Calculated properties

- TmNi2Ge2 (No. 139): DFT-PBEsol calculated density 9.37 g/cm³, DOS at EF 0.63 per eV per atom
- orthorhombic perovskite strontium hafnate (No. 62): DFT-r2SCAN calculated density 7.64 g/cm³, energy relative to the most stable decomposition products -49 meV per atom, crystal binding energy relative to isolated atoms 6.99 eV atom⁻¹ [lab value: density = 7.6 g/cm³ (orthorhombic perovskite)]
- Na7O2Cl3 (No. 139): DFT-r2SCAN calculated density 2.20 g/cm³, energy relative to the most stable decomposition products 19 meV per atom, crystal binding energy relative to isolated atoms 3.14 eV atom⁻¹
- YAl(BO3)2 (No. 148): DFT-r2SCAN calculated density 3.98 g/cm³, energy relative to the most stable decomposition products 17 meV per atom, crystal binding energy relative to isolated atoms 6.88 eV atom⁻¹
- Na6AuSc5O12 (C2/m): DFT-r2SCAN calculated density 4.37 g/cm³, energy relative to the most stable decomposition products 47 meV per atom
- La4N2S3 (No. 58): DFT-r2SCAN calculated density 5.25 g/cm³, energy relative to the most stable decomposition products -50 meV per atom, crystal binding energy relative to isolated atoms 6.01 eV atom⁻¹
- CsBe2BS4 (Ima2): r2SCAN+rVV10 calculated density 2.71 g/cm³, energy relative to the most stable decomposition products 74 meV per atom, crystal binding energy relative to isolated atoms 4.46 eV atom⁻¹
- NbFeB (P-62m): DFT-r2SCAN calculated density 7.94 g/cm³, energy relative to the most stable decomposition products 62 meV per atom, crystal binding energy relative to isolated atoms 6.27 eV atom⁻¹, DOS at EF 0.40 per eV per atom
- Ni3BiSb2Te (No. 156): DFT-r2SCAN calculated density 8.78 g/cm³, energy relative to the most stable decomposition products 5 meV per atom, crystal binding energy relative to isolated atoms 3.58 eV atom⁻¹, DOS at EF 0.37 per eV per atom
- Ti2Ir (No. 139): DFT-PBE calculated density 10.32 g/cm³, crystal binding energy relative to isolated atoms 6.68 eV atom⁻¹, DOS at EF 0.42 per eV per atom
- half-Heusler MnPtSb: DFT-r2SCAN calculated density 10.30 g/cm³, energy relative to the most stable decomposition products -40 meV per atom, crystal binding energy relative to isolated atoms 4.43 eV atom⁻¹, DOS at EF 0.30 per eV per atom [lab value: density = 10.38 g/cm³ (C1b, slowly cooled from 850 C, ordered)]
- HfSeS (No. 216): r2SCAN+rVV10 calculated density 6.65 g/cm³, energy relative to the most stable decomposition products 14 meV per atom, crystal binding energy relative to isolated atoms 5.82 eV atom⁻¹